The coherent twin interface on the (111) plane in InP (indium phosphide) in No. 216 (rotation twin, with 2×10²⁰ mobile holes per cubic centimetre) was studied in HSE06 on r2SCAN geometries (remark: not checked against measurements; the cell has little or no gap), where its fault energy equals 8.0 mJ/m². Within optB88-vdW//r2SCAN+rVV10, the reaction Ru(tmm)(CO)3 → C7H5O3Ru* + H* (by C-H scission; Ru(tmm)(CO)3 = tricarbonyl(trimethylenemethane)ruthenium) at a full inhibitor layer of acetic acid (bound by AcOH → C2H3O* + O* + ½ H2; 3.9 per nm²), less one molecule per cell, on clean molybdenum (110) surface (1.54 nm² supercell) (remark: not checked against measurements) is found to have a transition-state energy (relative to the separated reactants) of 0.49 eV, an activation barrier (from the adsorbed state) of 0.99 eV and a shift of the transition-state energy by the inhibitor (inhibited less uninhibited surface, each at its best site) of 4.78 eV. Within HSE06-D3(BJ)//r2SCAN+rVV10, the reaction In (adatom) + Ga (top layer) → In (top layer) + Ga (adatom) (an adatom's exchange into the top layer) on GaN(11-20) surface without adsorbates (1.14 nm² surface cell) (remark: not checked against measurements) is found to have a reaction energy of 1.34 eV. Within LC-ωPBE-D3(BJ)/SMD//B3LYP-D4, HCl-mediated Sn–O bond scission in aqueous Sn(CH3)(OH)2-OSn(OH)2CH3 (a molecular model of a tin-oxo photoresist) (via initial addition of the incoming ligand to the metal, 1 M etchant as a preformed complex, 3 added explicit waters) (remark: this method missed its lab check; the change with temperature is unreliable; the metal has fewer neighbors than in many solids, so may react far more easily than its film; the metal may hold too few waters; ωB97M-V's barriers on metals are below measured ones; forms with a further bridge, which can be much lower, were left out) is found to have a log10 of the Eyring rate per bond in s⁻¹ (80 °C, 1 mol/L of preassociated etchant) of 8.6.